| crystal | symmetry | system | functional | result |
|---|---|---|---|---|
| monoclinic Zr2TiPdSi4 | Pm, #6 | +4.5% uniaxial deformation along [001] | SCAN | electronic density of states near the Fermi level (within about 0.2 eV) 0.389 states/eV per atom |
| white tin (Sn) | - | +2% equibiaxial strain in (001) | GGA-PBEsol | electronic density of states near the Fermi level (within about 0.2 eV) 0.487 states/eV per atom; mean magnitude of the group velocity on the Fermi surface 12.62 10⁵ m/s; strain energy 7.220 meV per atom; mean in-plane stress σ∥ (positive = tensile) 2.090 GPa |
| FeSi-type CrSi | - | +1.5% strain along the [111] axis, no transverse cell relaxation | GGA-PBEsol | electronic density of states near the Fermi level (within about 0.2 eV) 1.075 states/eV per atom; strain energy 3.105 meV per atom; stress along the uniaxial loading direction (positive for tension) 5.696 GPa |
| tetragonal NbAu | P4/mmm, #123 | - | rSCAN | electronic density of states near the Fermi level (within about 0.2 eV) 0.938 states/eV per atom; mean magnitude of the group velocity on the Fermi surface 5.366 10⁵ m/s |
| cubic NaAu2 | Fd-3m, #227 | - | r²SCAN | electronic density of states near the Fermi level (within about 0.2 eV) 0.234 states/eV per atom |
| rhombohedral Ta2CSi | R-3m, #166 | - | GGA-PBE | electronic density of states near the Fermi level (within about 0.2 eV) 0.659 states/eV per atom; mean magnitude of the group velocity on the Fermi surface 5.154 10⁵ m/s |
| hexagonal close-packed Ir | - | under 10 GPa | TPSS | electronic density of states near the Fermi level (within about 0.2 eV) 1.132 states/eV per atom |
| LuTiSeO6 | P312 | - | GGA-PBEsol | electronic density of states near the Fermi level (within about 0.2 eV) 0.491 states/eV per atom |
| hexagonal ThFe2H2 | P6/mmm, #191 | - | r²SCAN | electronic density of states near the Fermi level (within about 0.2 eV) 0.526 states/eV per atom; spin polarisation near the Fermi level -30.88 %; largest atomic spin magnetic moment 2.454 Bohr magnetons |
| monoclinic Fe2MnPtB4 | Pm, #6 | - | GGA-PBEsol | electronic density of states near the Fermi level (within about 0.2 eV) 0.572 states/eV per atom; spin polarisation near the Fermi level -71.82 %; largest atomic spin magnetic moment 1.390 Bohr magnetons |
| GeSc2S2Te2 | R3m | - | DFT-LDA | electronic density of states near the Fermi level (within about 0.2 eV) 0.823 states/eV per atom |
| L12 HfRh3 | - | under 15 GPa | GGA-PBE | electronic density of states near the Fermi level (within about 0.2 eV) 0.782 states/eV per atom; mean magnitude of the group velocity on the Fermi surface 4.746 10⁵ m/s |